## Zn5In2S8 (120) surface (space group P2, #3)
DFT (r2SCAN) results
remark: may be polar
surface energy σ: 0.60 J/m2

## U2Ru3P (space group R-3m, #166)
DFT (r2SCAN) results
inverse absorption coefficient α⁻¹ at 30.4 nm from time-dependent density functional theory: 16.1 nm
inverse absorption coefficient α⁻¹ at 58.4 nm from time-dependent density functional theory: 6.0 nm
TDDFT reflectance at 30.4 nm: 2.02 %
TDDFT reflectance at 58.4 nm: 15.9 %

## Sc2BiO (space group P4/nmm, #129)
r2SCAN, for the best-conducting or the mean polarisation results
remark: above a zero of ε1 at 0.69 eV that is too damped to count
lowest plasmon excitation energy (polarization-averaged or polarized along the best-conducting direction): 13.47 eV

## GdTe3 (gadolinium tritelluride) (space group Cmcm, #63)
r2SCAN+rVV10 results
volume per atom: 30.3 Å3/atom

## La2Ga2Ge3 (space group C2/m, #12)
DFT (r2SCAN) results
theoretical density: 6.34 g/cm³
energy relative to competing phases: 69 meV atom⁻¹
cohesive energy of the solid: 4.26 eV per atom
DOS at EF: 0.52 per eV per atom

## Hf15SiO32 (space group P1, #1)
DFT (r2SCAN) results
formation enthalpy: -3.71 eV per atom

## Ag3SbO4 (space group P4122), gap: HSE06, wavelength: 589, thickness: 500
DFT (r2SCAN) results
calculated Kane energy at the minimum direct band gap: 0.00 eV

## MgBe2N2 (space group P-3m1, #164)
hybrid DFT (HSE06) results
calculated Eg^dir: 6.56 eV

## Sc5Rh2In4 (space group Pbam)
DFT (r2SCAN) results
volume per atom: 20.5 Å3/atom

## Co2Ge3O8 (space group Pmn21, #31)
HSE06, on the structure from r2SCAN, of the electrons alone, at long wavelengths results
optical refractive index: 1.941
birefringence magnitude: 0.100

## BaY2O4 (barium yttrium oxide) (space group Pnma, #62)
r2SCANh results
electronic dielectric constant: 3.85
lowest zone-center optical phonon frequency: 57 cm-1
highest zone-centre vibrational frequency including the LO shift: 592 cm-1

## Zr2As3Se (space group P4mm)
r2SCAN, from the Fermi surface results
mean intraband plasma frequency: 4.79 eV

## DyAl2 (dysprosium dialuminide) (space group Fd-3m, #227)
DFT-PBEsol results
resistivity of a square wire of width 8 nm at 300 K: 69.4 μΩ·cm

## Al2SbAs (space group I-42d, #122)
Boltzmann equation in r2SCAN+rVV10 results
wave-like tunneling fraction of the lattice thermal conductivity at 300 K from the Boltzmann transport equation with r2SCAN: 0.43 %
ratio of largest to smallest principal lattice thermal conductivity at 300 K from the phonon Boltzmann equation at the r²SCAN level: 1.09
smallest eigenvalue of the κL tensor at 300 K (r2SCAN-BTE): 39.65 W/m-K
r2SCAN Boltzmann-equation mean phonon linewidth relative to frequency at 300 K: 0.24 %
r²SCAN+rVV10 κl,avg at T = 300 K: 42.01 W/m-K

## KNa2BN2 (space group I4/mmm, #139)
DFT (r2SCAN) results
net spin moment: 0.00 Bohr magnetons per atom

## CsLaTe2 (space group R-3m)
r2SCAN+rVV10 results
bulk modulus B: 28 GPa

## In4SbS8 (space group F-43m)
DFT (r2SCAN) results
shear modulus μ: 7 GPa
Young's modulus E: 20 GPa

## Mg2CoAl8 (space group P4/mmm, #123)
G0W0@r2SCAN results
τe at 2 eV (G₀W₀): 10.6 fs
hot-electron inelastic mean free path at 2 eV calculated with G0W0: 9.2 nm
hot-electron inelastic mean free path at 5 eV calculated with G0W0: 2.4 nm
hot-hole lifetime at 2 eV (G0W0): 5.8 fs
inelastic mean free path (IMFP) of 2 eV holes from G₀W₀: 2.3 nm

## HgCd2Te3 (001) surface (space group Imm2, #44)
r2SCAN+rVV10 results
surface energy σ: 0.37 J/m2

## HoIr3Ge7 (10-11) surface (space group R-3c, #167)
r2SCAN+rVV10 results
surface energy σ: 1.57 J/m2

## In2Ga (space group C2/m), (101) surface
r2SCAN+rVV10 results
surface energy σ: 0.48 J/m2

## Sr2Ni3Ge5 (321) surface (space group Ibam, #72), non-spin-polarized
DFT (r2SCAN) results
work function φ: 3.70 eV

## cubic spinel cadmium indate
strained cells' stresses (r2SCAN) results
longitudinal elastic stiffness given to AMSET: 211 GPa

## Li2SnSe3 (space group Cc, #9), temperature: 300, mass of: Li, mass: 39.1
Boltzmann equation in r2SCAN, with Li's mass set to 39.1 results
directionally averaged κL at 300 K from the r2SCAN phonon BTE with one element's mass altered: 1.97 W/m-K
phonon thermal conductivity κph in the highest-κ direction at 300 K, from the Boltzmann equation with r2SCAN and a modified mass for one element: 2.52 W/m-K
r2SCAN BTE phonon thermal conductivity κph in the direction of poorest heat conduction at 300 K, with one element assigned a different mass: 1.67 W/m-K
ratio of κph along the most conductive direction to that along the least conductive at 300 K with one element assigned a different mass (Boltzmann transport, r²SCAN meta-GGA): 1.51
orientationally averaged lattice thermal conductivity κl at 300 K with monoisotopic elements and mass substitution on one species (Peierls–Boltzmann equation, r2SCAN): 2.00 W/m-K
mean phonon Γ/ω at 300 K (r2SCAN BTE, atomic mass of one species altered): 2.32 %

## Li2Pd (space group P6/mmm, #191)
r2SCAN+rVV10 results
net spin moment: 0.00 Bohr magnetons per atom

## Pb(BF4)Cl (space group Pmn21, #31)
hybrid DFT (HSE06) results
calculated Eg^dir: 5.77 eV

## U2Fe3Si (space group P63/mmc, #194)
DFT-PBEsol results
volume per atom: 13.6 Å3/atom

## Zr3InC4 (space group Pm-3m)
DFT (r2SCAN) results
bulk modulus B: 206 GPa

## Li2SrSnO4 (space group I-42m, #121)
r2SCAN+rVV10 results
net spin moment: 0.00 Bohr magnetons per atom

## Zn2NiSeO6 (2-1-13) surface (space group R3, #146)
r2SCAN+U results
remark: may be polar
surface energy σ: 1.11 J/m2

## Li2CdTiO4 (space group Pmn21, #31)
hybrid DFT (HSE06) results
formation enthalpy: -2.31 eV per atom

## La3Si2 (space group P4/mbm, #127)
r2SCAN+rVV10 results
volume per atom: 27.9 Å3/atom